We ran r2SCAN meta-GGA on TaN (P-6m2) (WC-type structure, in shear on (0001) along [2-1-10], other stresses relaxed) and found that its distance between the Ta-N neighbours that the load stretches most (at 0% shear strain) is 2.226 Å, its distance between the Ta-N neighbours that the load stretches most (at 1.4% shear strain) is 2.239 Å, its distance between the Ta-N neighbours that the load stretches most (at 3.5% shear strain) is 2.261 Å, its distance between the Ta-N neighbours that the load stretches most (at 7% shear strain) is 2.301 Å, its distance between the Ta-N neighbours that the load stretches most (at 10.5% shear strain) is 2.344 Å and its distance between the Ta-N neighbours that the load stretches most (at 14% shear strain) is 2.391 Å.